Calculated properties

We ran PBEsol on Cu2InSeS2 (space group Cc) and found that its bulk modulus is 78 GPa.
We ran MACE-MPA-0+D3(BJ) (machine-learned potential) on MgSnN2 (space group #122) and found that its bulk modulus is 143 GPa.